crystal	space group	case	functional	DOS near EF (about ±0.4 eV) [states/eV per atom]
Ti2ZnN MAX phase	-	Si_{Zn} center, doped with 12.5% silicon	HSEsol	0.312
Ta2W5MoN8	P1	-	HSE06	0.336